First-principles data

Formula, Symmetry, Case, Method, Remark, Result
monoclinic TaBiSr₂O₆(100) slab, P2₁/c, against: Si, "band alignment (HSE06, as a correction to r²SCAN+rVV10)", about 0.6 eV more on a face of like energy, HSE06 conduction band offset at the most stable surface relative to Si 3.03 eV
Li2TiSnO2(AsO4)2, P21/m, "(001) surface, against: Si", "band alignment (HSE06, as a correction to r²SCAN+rVV10)", from the mean of two faces 0.6 eV apart; about 1.2 eV less on a face of like energy, HSE06 conduction band offset at the most stable surface relative to Si 1.24 eV; minimum band offset relative to silicon (HSE06) 1.24 eV
monoclinic HfNiLa₂O₆(010) slab, P2₁/c, against: Si, "band alignment (HSE06, as a correction to r²SCAN+U+rVV10)", about 1.2 eV more on a face of like energy, HSE06 conduction band offset at the most stable surface relative to Si 3.36 eV
trigonal Rb₃KTe₂O₆(0001) slab, P3̄, against: Si, "band alignment (HSE06, as a correction to r²SCAN+rVV10)", about 0.4 eV less on a face of like energy, HSE06 conduction band offset at the most stable surface relative to Si 4.39 eV
Na3Ni2TaO6, C2/m, "(131) surface, against: Si", "band alignment (HSE06, as a correction to r²SCAN+U+rVV10)", -, HSE06 conduction band offset at the most stable surface relative to Si 3.58 eV; HSE06 hole injection barrier from silicon at the most stable surface 0.15 eV; minimum band offset relative to silicon (HSE06) 0.15 eV
AlN, Fm-3m, "(100) surface, against: Si", "band alignment (HSE06, as a correction to r²SCAN+rVV10)", -, HSE06 conduction band offset at the most stable surface relative to Si 5.26 eV; HSE06 hole injection barrier from silicon at the most stable surface -0.24 eV; minimum band offset relative to silicon (HSE06) -0.24 eV
orthorhombic Cd₂O₂H₂ClF(010) slab, Pmc2₁, against: Si, "band alignment (HSE06, as a correction to r²SCAN+rVV10)", -, HSE06 conduction band offset at the most stable surface relative to Si 0.41 eV; HSE06 hole injection barrier from silicon at the most stable surface 2.57 eV; minimum band offset relative to silicon (HSE06) 0.41 eV
trigonal K₂TeO₃(0001) slab, P3̄, against: Si, "band alignment (HSE06, as a correction to r²SCAN+rVV10)", about 0.6 eV less on a face of like energy, HSE06 conduction band offset at the most stable surface relative to Si 4.43 eV
rhombohedral K₂BiBO₆C(0001) slab, R3̄m, against: Si, "band alignment (HSE06, as a correction to r²SCAN+rVV10)", -, HSE06 conduction band offset at the most stable surface relative to Si 4.09 eV; HSE06 hole injection barrier from silicon at the most stable surface -0.70 eV; minimum band offset relative to silicon (HSE06) -0.70 eV
Cs3K(TeO3)2, P321, "(01-11) surface, against: Si", "band alignment (HSE06, as a correction to r²SCAN+rVV10)", about 0.6 eV less on a face of like energy, HSE06 conduction band offset at the most stable surface relative to Si 4.14 eV
rhombohedral WAc₆O₁₂(213̄1) slab, R3̄, against: Si, "band alignment (HSE06, as a correction to r²SCAN+rVV10)", about 0.3 eV more on a face of like energy, HSE06 conduction band offset at the most stable surface relative to Si 2.69 eV